Q: What does r2SCAN meta-GGA give for BaRhP (space group P213)?
A: The bulk modulus is 88 GPa.

Q: What does r2SCAN meta-GGA give for Zr2Ni12P7 (space group P-6)?
A: The formation enthalpy is -0.78 eV atom⁻¹.

Task: estimate the r2SCAN meta-GGA result for Sc2NiGa8 (space group P4/mmm).
Answer: magnetization M 0.00 μB per atom

Task: estimate the r2SCAN meta-GGA result for SrCa2Rh (space group Cmcm).
Answer: bulk modulus 25 GPa

Task: estimate the r2SCAN meta-GGA result for Ho2MgTiO6 (space group P21/c).
Answer: r2SCAN electronic dielectric constant 4.46

Task: estimate the r2SCAN meta-GGA result for Ta3Ir4Al (space group P4/mmm).
Answer: intermediate-to-maximum principal plasma frequency ratio 1, flat-surface solar absorptance 42 %, visible light transmittance of a film 200 nm thick 0.00 %, plasmonic figure of merit −ε′/ε″ at 555 nm 0.00, reflectivity at 555 nm 50 % and 555 nm reflectivity contrast between light polarizations 5 points

Task: estimate the r2SCAN meta-GGA result for Zn3AlO4 (space group I-42m).
Answer: formation enthalpy -1.89 eV atom⁻¹

Task: estimate the strained cells' levels (r²SCAN, without spin-orbit coupling) result for Mg3In2Se6 (space group R3).
Answer: deformation potential constant E1 for electrons 0.3 eV

Task: estimate the r²SCAN+rVV10 result for YScSe3 (001) (space group Cmcm).
Answer: specific surface energy 0.73 J/m2

Q: What does r²SCAN+rVV10 give for PN2H (space group P212121)?
A: The magnetization M is 0.00 μB per atom.

Q: What does r2SCAN meta-GGA give for CaTi2SnO6 (space group Pmc21)?
A: The ρ is 4.87 g cm⁻³, the energy relative to the most stable decomposition products is 72 meV per atom and the crystal binding energy relative to isolated atoms is 6.11 eV atom⁻¹.

Q: What does an optimally tuned hybrid (PBE-based, with a spin-orbit correction) give for Sr3Y4O9 (space group R32)?
A: The calculated Eg^dir − Eg (optimally tuned hybrid) is 0.00 eV.